## TaNb$_2$CN$_2$(010) slab (Imm2, No. 44), 6.6 Å slab
PBEsol results
work function: 3.01 eV

## VNbS$_4$(010) slab (Cmmm, No. 65), 8.3 Å slab
PBEsol results
work function: 5.47 eV

## HfVN2 (P-6m2), (11-20) surface, 3.6 Å film
LDA results
work function: 2.72 eV

## WMo3N2 (Imm2), (100) surface, 4.2 Å film
PBE results
work function: 3.86 eV